* indium gallium oxide (amorphous, 1 In per 1 Ga), O atom (bonded to 2 In and 2 Ga at 1.90 to 2.34 Å), melt-quench model no. 6, without defects: r2SCAN (remark: such values missed their lab check; a learned potential made the glass) quadrupole coupling C_Q of ¹⁷O 4.51 MHz, field-gradient asymmetry η 0.59
* amorphous phase of In-Ga-Zn-O with 2:1:3 cation stoichiometry, O atom (neighbours Ga at 1.90 Å (which has 4 O), Zn at 1.91 Å (4 O), In at 2.08 Å (5 O); 3.68 Å from the defect) at interstitial H (charge -1; as H on metal; nearest metals Zn at 1.7 Å, Ga at 1.8 Å, In at 2.6 Å, Ga at 3.0 Å and Zn at 3.0 Å): LAK on r²SCAN geometries (remark: such values missed their lab check; a learned potential made the glass; usually not the lowest form at this charge) quadrupole coupling C_Q of ¹⁷O 3.98 MHz, field-gradient asymmetry η 0.10
* amorphous In-Ga-Zn oxide (In:Ga:Zn = 4:2:3), O atom (bonded to 3 In and 1 Zn; 3.48 Å from the defect) at an O vacancy (charge 0; the missing O was bonded to 2 In and 2 Zn; nearest metals Zn at 1.8 Å, In at 1.9 Å, Zn at 2.1 Å, In at 2.4 Å and Ga at 3.4 Å): LAK on r²SCAN geometries (remark: such values missed their lab check; a learned potential made the glass; the sign means little, as η is near 1) quadrupole coupling C_Q of ¹⁷O 2.38 MHz
* amorphous phase of In-Ga-Zn-O with 3:1:1 cation stoichiometry, O atom (bonded to 2 In and 1 Zn; 3.43 Å from the defect) at an O vacancy holding two H (charge +2; as one H on metal and a hydroxyl; the missing O was bonded to 1 In and 2 Ga; nearest metals Ga at 1.9 Å, Ga at 2.2 Å, In at 2.8 Å, In at 3.4 Å and In at 3.5 Å): LAK on r²SCAN geometries (remark: such values missed their lab check; a learned potential made the glass) quadrupole coupling C_Q of ¹⁷O 4.63 MHz
* amorphous phase of In-Ga-Zn-O with 5:1:3 cation stoichiometry, O atom (bonded to 4 In; 3.06 Å from the defect) at an O vacancy (charge 0; the missing O was bonded to 2 In, 1 Ga and 1 Zn; nearest metals In at 1.7 Å, In at 1.9 Å, Zn at 2.6 Å, Ga at 3.2 Å and Ga at 3.3 Å): HSE06 on r²SCAN geometries (remark: such values missed their lab check; a learned potential made the glass; the sign means little, as η is near 1) quadrupole coupling C_Q of ¹⁷O 1.75 MHz
* amorphous phase of In-Ga-Zn-O with 1:3:6 cation stoichiometry, O atom (bonded to 1 In, 2 Ga and 1 Zn; 3.20 Å from the defect) at an O vacancy holding one H (charge -1; as H on metal; the missing O was bonded to 2 Ga and 2 Zn; nearest metals Zn at 1.8 Å, Zn at 2.2 Å, Ga at 2.7 Å, Ga at 3.1 Å and Ga at 3.4 Å): HSE06 on r²SCAN geometries (remark: such values missed their lab check; a learned potential made the glass; it may ionize in a larger cell; metals trap two of the electrons, and in HSE06 such forms are almost never as stable as charge +1) quadrupole coupling C_Q of ¹⁷O -2.35 MHz
* amorphous In-Ga-Zn oxide (In:Ga:Zn = 1:4:1), O atom (bonded to 1 In, 2 Ga and 1 Zn at 1.90 to 2.39 Å), defect-free, quenched sample 8: HSE06 on r²SCAN geometries (remark: such values missed their lab check; a learned potential made the glass) quadrupole coupling C_Q of ¹⁷O -3.90 MHz
* amorphous phase of In-Ga-Zn-O with 1:1:2 cation stoichiometry, O atom (bonded to 1 Ga and 2 Zn; 3.14 Å from the defect) (the lower in coupling of 2 such) at an O vacancy (charge 0; the missing O was bonded to 1 Ga and 3 Zn; nearest metals Ga at 1.4 Å, Zn at 1.7 Å, Zn at 1.7 Å, Zn at 2.3 Å and Zn at 3.3 Å): LAK on r²SCAN geometries (remark: such values missed their lab check; a learned potential made the glass) quadrupole coupling C_Q of ¹⁷O 4.20 MHz
* amorphous phase of In-Ga-Zn-O with 2:3:1 cation stoichiometry, O atom (bonded to 1 In and 2 Ga; 3.24 Å from the defect) at an O vacancy (charge +2; the missing O was bonded to 1 In and 2 Ga; nearest metals In at 2.0 Å, Ga at 2.3 Å, Ga at 2.5 Å, Ga at 3.5 Å and Ga at 3.7 Å): r2SCAN (remark: such values missed their lab check; a learned potential made the glass; includes a lasting rearrangement of the glass) quadrupole coupling C_Q of ¹⁷O 5.56 MHz, field-gradient asymmetry η 0.47
* gallium zinc oxide (amorphous, 1 Ga per 1 Zn), O atom (bonded to 2 Ga and 1 Zn; 4.00 Å from the defect) at interstitial H (charge -1; as a hydroxyl; nearest metals Zn at 2.3 Å, Zn at 2.4 Å, Ga at 2.6 Å, Zn at 2.9 Å and Ga at 2.9 Å): r2SCAN (remark: such values missed their lab check; a learned potential made the glass; metals trap two of the electrons; includes a lasting rearrangement of the glass) quadrupole coupling C_Q of ¹⁷O 6.25 MHz, field-gradient asymmetry η 0.12
* amorphous phase of In-Ga-Zn-O with 3:2:1 cation stoichiometry, O atom (bonded to 2 In and 1 Ga; 2.75 Å from the defect) at an O vacancy with one H 2.4 Å away (charge -1; as H on metal; the missing O was bonded to 1 In, 1 Ga and 2 Zn; the metals nearest to the vacant site are In at 1.7 Å, In at 1.9 Å, Ga at 2.5 Å, In at 2.5 Å and In at 3.4 Å): HSE06 on r²SCAN geometries (remark: such values missed their lab check; a learned potential made the glass; it may ionize in a larger cell; metals trap two of the electrons, and in HSE06 such forms are almost never as stable as charge +1) quadrupole coupling C_Q of ¹⁷O 4.04 MHz
* amorphous In-Zn oxide (In:Zn = 1:1), O atom (bonded to 1 In and 3 Zn at 1.95 to 2.13 Å), defect-free, quenched sample 7: HSE06 on r²SCAN geometries (remark: such values missed their lab check; a learned potential made the glass) quadrupole coupling C_Q of ¹⁷O 2.36 MHz
* indium gallium oxide (amorphous, 1 In per 5 Ga), O atom (bonded to 3 Ga; 3.98 Å from the defect) at interstitial H (charge -1; as a hydroxyl; nearest metals Ga at 2.4 Å, Ga at 2.5 Å, In at 2.6 Å, Ga at 3.0 Å and Ga at 3.1 Å): r2SCAN (remark: such values missed their lab check; a learned potential made the glass; metals trap two of the electrons, and in HSE06 such forms are almost never as stable as charge +1) quadrupole coupling C_Q of ¹⁷O 5.58 MHz, field-gradient asymmetry η 0.32
* indium gallium oxide (amorphous, 2 In per 1 Ga), O atom (bonded to 2 In and 1 Ga at 1.82 to 2.17 Å), melt-quench model no. 3, without defects: r2SCAN (remark: such values missed their lab check; a learned potential made the glass) quadrupole coupling C_Q of ¹⁷O 4.52 MHz, field-gradient asymmetry η 0.32
* indium zinc oxide (amorphous, 2 In per 1 Zn), O atom (bonded to 4 In at 2.06 to 2.30 Å), melt-quench model no. 7, without defects: r2SCAN (remark: such values missed their lab check; a learned potential made the glass) quadrupole coupling C_Q of ¹⁷O 1.84 MHz, field-gradient asymmetry η 0.87
* gallium zinc oxide (amorphous, 5 Ga per 1 Zn), O atom (bonded to 2 Ga and 1 Zn; 3.07 Å from the defect) at interstitial H (charge -1; as a hydroxyl; nearest metals Zn at 2.5 Å, Ga at 2.5 Å, Ga at 2.6 Å, Ga at 2.6 Å and Ga at 2.8 Å): LAK on r²SCAN geometries (remark: such values missed their lab check; a learned potential made the glass; metals trap two of the electrons) quadrupole coupling C_Q of ¹⁷O 4.71 MHz
* amorphous phase of In-Ga-Zn-O with 4:1:1 cation stoichiometry, O atom (bonded to 3 In at 2.07 to 2.11 Å), melt-quench model no. 7, without defects: r2SCAN (remark: such values missed their lab check; a learned potential made the glass) quadrupole coupling C_Q of ¹⁷O 3.56 MHz, field-gradient asymmetry η 0.37
* indium gallium oxide (amorphous, 1 In per 2 Ga), O atom (bonded to 1 In and 2 Ga at 1.85 to 2.28 Å), melt-quench model no. 3, without defects: r2SCAN (remark: such values missed their lab check; a learned potential made the glass) quadrupole coupling C_Q of ¹⁷O 3.01 MHz, field-gradient asymmetry η 0.68
* amorphous phase of In-Ga-Zn-O with 2:1:1 cation stoichiometry, O atom (bonded to 3 In and 1 Zn; 3.07 Å from the defect) at an O vacancy holding two H (charge 0; as two H on metals; the missing O was bonded to 3 In; nearest metals In at 1.9 Å, In at 2.1 Å, In at 2.3 Å, In at 3.1 Å and Ga at 3.4 Å): HSE06 on r²SCAN geometries (remark: such values missed their lab check; a learned potential made the glass) quadrupole coupling C_Q of ¹⁷O -1.83 MHz
* gallium zinc oxide (amorphous, 1 Ga per 2 Zn), O atom (bonded to 1 Ga and 3 Zn; 3.74 Å from the defect) at interstitial H (charge -1; as a hydroxyl; nearest metals Zn at 2.4 Å, Ga at 2.6 Å, Zn at 2.6 Å, Ga at 2.6 Å and Zn at 3.0 Å): HSE06 on r²SCAN geometries (remark: such values missed their lab check; a learned potential made the glass; metals trap two of the electrons, and in HSE06 such forms are almost never as stable as charge +1) quadrupole coupling C_Q of ¹⁷O 2.26 MHz
* In2O3 (amorphous), O atom (bonded to 4 In; 3.50 Å from the defect) at an O vacancy (charge 0; the missing O was bonded to 4 In; nearest metals In at 1.9 Å, In at 2.0 Å, In at 2.4 Å, In at 2.5 Å and In at 3.6 Å): HSE06 on r²SCAN geometries (remark: such values missed their lab check; a learned potential made the glass; it may ionize in a larger cell) quadrupole coupling C_Q of ¹⁷O -3.05 MHz
* amorphous phase of In-Ga-Zn-O with 1:3:2 cation stoichiometry, O atom (bonded to 2 Ga and 1 Zn; 2.82 Å from the defect) at interstitial H (charge +1; as a hydroxyl; nearest metals Ga at 2.3 Å, Zn at 2.4 Å, Zn at 2.4 Å, Ga at 2.7 Å and Zn at 2.7 Å): r2SCAN (remark: such values missed their lab check; a learned potential made the glass) quadrupole coupling C_Q of ¹⁷O 4.22 MHz, field-gradient asymmetry η 0.28
* amorphous In-Zn oxide (In:Zn = 1:3), O atom (bonded to 4 Zn; 3.02 Å from the defect) at an O vacancy with one H 3.7 Å away (charge -1; as H on metal; the missing O was bonded to 4 Zn; the metals nearest to the vacant site are Zn at 1.3 Å, Zn at 1.7 Å, Zn at 1.7 Å, Zn at 2.8 Å and In at 3.3 Å): r2SCAN (remark: such values missed their lab check; a learned potential made the glass; it may ionize in a larger cell; metals trap two of the electrons, and in HSE06 such forms are almost never as stable as charge +1; includes a lasting rearrangement of the glass) quadrupole coupling C_Q of ¹⁷O 2.64 MHz, field-gradient asymmetry η 0.85
* amorphous phase of In-Ga-Zn-O with 3:1:2 cation stoichiometry, O atom (bonded to 2 In and 2 Zn; 3.07 Å from the defect) at an O vacancy holding two H (charge +2; as one H on metal and a hydroxyl; the missing O was bonded to 1 In and 2 Zn; nearest metals Zn at 1.9 Å, Zn at 2.0 Å, In at 2.1 Å, In at 3.3 Å and Ga at 3.4 Å): LAK on r²SCAN geometries (remark: such values missed their lab check; a learned potential made the glass) quadrupole coupling C_Q of ¹⁷O 2.66 MHz